| Crystal | Symmetry | Theory | Computed band gap [eV] | experiment |
|---|---|---|---|---|
| cubic scandium(III) oxide | Ia-3, no. 206 | HSE06 | 5.72 | band gap = 6.0 eV (approximate) |
| BaSb2Te4 | Cmcm, no. 63 | r²SCAN+rVV10 | 0.26 | - |